Simulation summary

Hf7TiZn2Ge2C4 (Cm), close pair by PBEsol => density of states within about 0.4 eV of the Fermi energy 0.443 states/eV per atom, pair association energy (negative favors association) 0.010 eV
NbCo3 (R-3m), (0001) surface, 8.2 Å film by PBEsol => net spin moment 0.56 Bohr magnetons per atom
rock-salt KBr by PBEsol+D3(BJ) => theoretical energy gap 4.69 eV [experiment: band gap = 7.49 eV (NaCl structure)]
Ta$_{5}$VCr$_{2}$ (I4/mmm, #139) by r2SCAN => density of states within about 0.4 eV of the Fermi energy 1.233 states/eV per atom, VRH shear modulus G 32.42 GPa, VRH Young's modulus 92.47 GPa, max. Γ phonon freq. (computed cell) 258.7 cm⁻¹, ΔH$_{mix}$ relative to V$_{3}$Cr (P4/mmm) and Ta$_{3}$Cr (P4/mmm) 18.88 meV atom⁻¹, Poisson's ratio from the Hill-averaged bulk and shear moduli 0.426
BaYb$_{2}$NiO$_{5}$, film with its surfaces parallel to the (100) planes, about 7 Å thick, with Mn for the outermost Ni by PBEsol (remark: doubtful) => work function 2.96 eV
La$_{2}$PdAl$_{2}$ (C2/m, #12), nickel dopant on an aluminum site (Ni$_{Al}$) (4-fold site), 1 in 12 by r2SCAN => density of states within about 0.4 eV of the Fermi energy 0.736 states/eV per atom
SrO$_{2}$ (Cmcm, #63), yttrium dopant on a strontium site (Y$_{Sr}$), 1 in 12 by r2SCAN => total spin moment per cell 1 Bohr magnetons, maximum atom-resolved spin moment 0.492 Bohr magnetons
La$_{4}$As$_{3}$N (Pm-3m, #221) by PBEsol => E$_{f}$ -1.26 eV/atom
Na2ZnSn2S6 (Fdd2) by CAM-B3LYP => theoretical largest spacing between adjacent energy levels near the Fermi level 5.635 eV, theoretical highest occupied to lowest unoccupied eigenvalue gap 5.635 eV [experiment: band gap = 2.71 eV (orthorhombic)]
rock-salt ZrC (Fm-3m, #225), calcium dopant on a zirconium site (Ca$_{Zr}$), 1 in 16 by BEEF-vdW => density of states within about 0.4 eV of the Fermi energy 0.249 states/eV per atom
Hf$_{2}$Si (I4/mcm, #140), copper dopant on a hafnium site (Cu$_{Hf}$), 1 in 16 by PBEsol => density of states within about 0.4 eV of the Fermi energy 0.594 states/eV per atom
Ru$_{2}$CoCuAl$_{4}$ (110) (P4mm, #99), 4.2 Å film by LDA+SOC (remark: doubtful) => net spin moment 0.01 Bohr magnetons per atom
MnN$_{4}$H$_{8}$Cl$_{2}$ (C2/m, #12) by HSE06 => lattice parameter a 9.107 Å, b 8.290 Å, c 4.307 Å
YNiAl$_{3}$ (010) (Pnma, #62), 6.0 Å film by rev-vdW-DF2 => work function 4.17 eV
Ba7Al13 (P-3m1), Hg substituting for Al (11-fold site), 1 in 26 by r²SCAN+SOC => density of states within about 0.4 eV of the Fermi energy 0.443 states/eV per atom
ZrTiAg, film with its surfaces parallel to the (100) planes, about 9 Å thick, with Hg for the outermost Ag by LDA => net spin moment 0.08 Bohr magnetons per atom